DFT results

Crystal & Space group & Functional & Energy of formation [eV per atom] & expt. \\
\hline
alpha-GeTe & - & SCAN & -0.04 & formation enthalpy = -7.8 kcal/mol (298 K) \\
tetragonal Al₂CuIr & P4/mmm, tetragonal & DFT-r2SCAN & -0.63 & - \\